DFT results

DFT-PBEsol predicts that rutile-phase TiO2 containing 1 Zn in place of Ti and 1 vacant O site per 16 formula units (lowest arrangement found, stress-free, space group Cm, the ideal rutile cell's axes a ≤ b) (remark: not checked against measurements; the cell is polar, so this may be a frozen ferroelectric's response; undoped rutile TiO2 comes out much too soft; includes local shifts around the defects) has a point-charge polarization with formal ionic charges of 13.2 μC/cm².

DFT (LDA) predicts that SrTiO3 (perovskite, 4 f.u.) with Ga-for-Ti substitution (×1) and interstitial H (×1) (lowest arrangement found, stress-free, space group Pm, pseudocubic axes a ≤ b ≤ c) (remark: not checked against measurements; the cell is polar, so this may be a frozen ferroelectric's response; omits the quantum motion that keeps real SrTiO3 non-polar; includes local shifts around the defects) has a point-charge polarization with formal ionic charges of 11.0 μC/cm².

r2SCAN+rVV10 gives anatase TiO2:Pb (1 Pb replacing Ti, 1 O vacancy, 8-formula-unit cell) (lowest arrangement found, stress-free, space group Cm, the ideal anatase cell's axes a ≤ b) (remark: not checked against measurements; the anatase cell is partly reconstructed; an anion lies between two sites, so this means little; the cell is polar, so this may be a frozen ferroelectric's response; includes local shifts around the defects) a point-charge polarization with formal ionic charges of 37.6 μC/cm².

DFT (LDA) predicts that rutile-phase TiO2 containing 1 Mg in place of Ti and 1 vacant O site per 8 formula units (lowest arrangement found, (101) film clamped to the lattice of IrO2, space group P1, the ideal rutile cell's axes) (remark: not checked against measurements; for one orientation of the dopants; the cell is polar, so this may be a frozen ferroelectric's response; undoped rutile TiO2 comes out much too soft; includes local shifts around the defects) has a point-charge polarization with formal ionic charges of 15.2 μC/cm².

DFT (LDA) gives rutile-phase TiO2 with 1 substitutional Hf on the Ti sublattice per 16-formula-unit supercell (stress-free, space group Fmmm, the ideal rutile cell's axes a ≤ b) (remark: not checked against measurements; functionals disagree on whether it's polar; undoped rutile TiO2 comes out much too soft; includes local shifts around the defects) a point-charge polarization with formal ionic charges of 0.0 μC/cm².

DFT-PBEsol gives a perovskite SrTiO3/SrHfO3 (110) superlattice (1 and 1 cation planes in turn, stress-free, space group P21, pseudocubic axes a ≤ b) (remark: not checked against measurements; the cell is polar, so this may be a frozen ferroelectric's response; omits the quantum motion that keeps real SrTiO3 non-polar) a point-charge polarization with formal ionic charges of 15.3 μC/cm².

DFT (LDA) predicts that a rutile cell of 8 TiO2 formula units in which 1 Zn and 1 W occupy Ti sites (lowest arrangement found, stress-free, space group Cm, the ideal rutile cell's axes a ≤ b) (remark: not checked against measurements; functionals give different space groups; the cell is polar, so this may be a frozen ferroelectric's response; undoped rutile TiO2 comes out much too soft; includes local shifts around the defects) has a point-charge polarization with formal ionic charges of 8.7 μC/cm².

DFT-PBEsol gives CaTiO3 crystallized in a perovskite lattice ((001) film at +2% biaxial strain, space group Pmn21, pseudocubic axes a ≤ b) (remark: not checked against measurements; the cell is polar, so this may be a frozen ferroelectric's response) a point-charge polarization with formal ionic charges of 20.4 μC/cm².